First-principles data

Q: What does Stillinger-Weber (force field) give for ordered Hg0.5Zn0.5S0.5Te0.5 (No. 25) (+1.6% biaxial (001) strain at constant perpendicular cell length)?
A: The strain energy is 5.987 meV/atom and the average in-plane normal stress (+ tensile, − compressive) is 2.177 GPa.

Q: What does LDA give for NiSn2Zn (No. 164) (-3% biaxial (0001) strain at constant perpendicular cell length) (remark: doubtful)?
A: The strain energy is 28.13 meV/atom.

Q: What does MACE-MPA-0 (machine-learned potential) give for NbO6Pb2Sc (No. 25) (uniaxial strain ∥ [010]: +1.6%, transverse dimensions constant)?
A: The strain energy is 2.187 meV/atom and the uniaxial stress σ (positive in tension) is 2.956 GPa.

Q: What does PET-OMat-S (machine-learned potential) give for ordered LiTa0.5Nb0.5O3 (No. 146) (-1.5% isotropic strain within the (11-20) plane)?
A: The strain energy is 4.047 meV/atom and the average in-plane normal stress (+ tensile, − compressive) is -4.038 GPa.